Simulation summary

formula & space group & system & functional & remark & result \\
\hline
HfZrO$_{4}$ & No. 7 & Sr replacing Hf next to Sr replacing Hf, polar orthorhombic phase, Hf and Zr in alternate (001) planes, charge -1, spin 1/2, about C1 symmetry, nucleus: Zr with 7 O at 2.03 to 2.38 Å, 2.11 Å from the atom with the most spin & HSE06 & this charge is never the stable one; the sign means little, as η is near 1 & e²qQ/h (⁹¹Zr) -22.1 MHz; EFG asymmetry parameter η 0.95 \\
monoclinic ZrO2 & P21/c & Nb on Zr's site next to Y on Zr's site, charge +1, spin 1/2, about C1 symmetry, nucleus: Zr with 7 O at 2.03 to 2.34 Å, 2.17 Å from the atom with the most spin & HSE06 & - & e²qQ/h (⁹¹Zr) 24.9 MHz; EFG asymmetry parameter η 0.87; net unpaired spin inside the atomic Voronoi polyhedron -0.015 electrons; local s-channel spin population (PAW-sphere projection) -0.003 electrons; net p-electron spin within the atom's projector augmented-wave sphere -0.001 electrons; d-orbital spin population in the atom's PAW sphere -0.011 electrons \\